At the r2SCAN on HSE06 geometries level, a complex of a B antisite on the N site and Mg on the B site (B_N–Mg_B) in h-boron nitride (at the measured lattice, charge 0, spin 1/2, about C1 symmetry, nucleus: N with 3 B at 1.44 to 1.45 Å, 3.15 Å from the atom with the most spin, mean of 2 alike) (remark: in a test radical the isotropic part was over 25% off the all-electron value) shows an isotropic ¹⁴N hyperfine coupling a of 4.23 MHz and an axial ¹⁴N hyperfine coupling b (A∥ = a + 2b) of 1.29 MHz.
At the PBEsol on HSE06 geometries level, Mn on Ga's site next to interstitial F in wurtzite GaN (P63mc) (charge 0, spin 3/2, about Cs symmetry, nucleus: N with 3 Ga at 1.93 to 2.05 Å and 1 Mn at 1.97 Å, 1.97 Å from the atom with the most spin, mean of 2 alike) shows an isotropic ¹⁴N hyperfine coupling a of -0.10 MHz, an axial ¹⁴N hyperfine coupling b (A∥ = a + 2b) of -1.46 MHz, a quadrupole coupling eQVzz/h of ¹⁴N of 1.43 MHz and a net spin on the atom (in its Voronoi cell) of -0.023 electrons.
At the HSE level, a complex of C on the Si site and Ti on the Si site (C_Si–Ti_Si) in beta-silicon nitride (P63/m, #176) (charge -1, spin 1/2, about Cs symmetry, nucleus: N with 1 C at 1.34 Å, 1 Si at 1.71 Å and 1 Ti at 1.99 Å, 1.99 Å from the atom with the most spin) shows an isotropic ¹⁴N hyperfine coupling a of -2.64 MHz, an axial ¹⁴N hyperfine coupling b (A∥ = a + 2b) of -0.53 MHz, a net spin on the atom (in its Voronoi cell) of 0.019 electrons, a net s spin on the atom (in its PAW sphere) of -0.001 electrons and a net p spin on the atom (in its PAW sphere) of -0.008 electrons.
At the DD-PBE0 on HSE06 geometries level, Ge on Al's site next to Zr on Al's site in wurtzite AlN (P63mc) (charge +1, spin 1/2, about Cs symmetry, nucleus: N with 3 Al at 1.84 to 1.88 Å and 1 Zr at 2.14 Å, 2.14 Å from the atom with the most spin) (remark: this charge is never the stable one) shows an isotropic ¹⁴N hyperfine coupling a of 0.65 MHz, an axial ¹⁴N hyperfine coupling b (A∥ = a + 2b) of 2.04 MHz, a quadrupole coupling eQVzz/h of ¹⁴N of -0.56 MHz and a net spin on the atom (in its Voronoi cell) of 0.053 electrons.
At the HSE level, a complex of B on the Si site and P on the Si site (B_Si–P_Si) in sinoite (disilicon dinitride oxide) (charge -1, spin 1/2, about C1 symmetry, nucleus: N with 1 B at 1.59 Å, 1 P at 1.68 Å and 1 Si at 1.74 Å, 1.68 Å from the atom with the most spin) (remark: this charge is never the stable one) shows an isotropic ¹⁴N hyperfine coupling a of 82.0 MHz, an axial ¹⁴N hyperfine coupling b (A∥ = a + 2b) of 5.76 MHz, a quadrupole coupling eQVzz/h of ¹⁴N of -2.22 MHz, a field-gradient asymmetry η of 0.59, a net spin on the atom (in its Voronoi cell) of 0.120 electrons and a net s spin on the atom (in its PAW sphere) of 0.026 electrons.